DFT results

* cubic La12Ni7 (Im-3): r²SCAN shear modulus G 9 GPa, modulus of elasticity 24 GPa
* hexagonal Zr3O (P6222): r²SCAN shear modulus G 66 GPa, modulus of elasticity 170 GPa
* tetragonal Ni2PdF6 (P42/mnm): r²SCAN+U shear modulus G 29 GPa, modulus of elasticity 81 GPa
* orthorhombic ThZr3Pt4 (Pmm2): r²SCAN shear modulus G 46 GPa, modulus of elasticity 127 GPa
* cubic Tl2Mn2(SO4)3 (P213): r²SCAN+U+rVV10 shear modulus G 29 GPa, modulus of elasticity 74 GPa
* orthorhombic SrAg2Al (Pnma): r²SCAN shear modulus G 22.5 GPa, modulus of elasticity 59 GPa
* tetragonal BaTmCuFeO5 (P4mm): r²SCAN+U shear modulus G 64 GPa, modulus of elasticity 164 GPa
* tetragonal Mg2Fe5Cu2CdAl6 (P4/mmm): r²SCAN+rVV10 shear modulus G 59 GPa, modulus of elasticity 144 GPa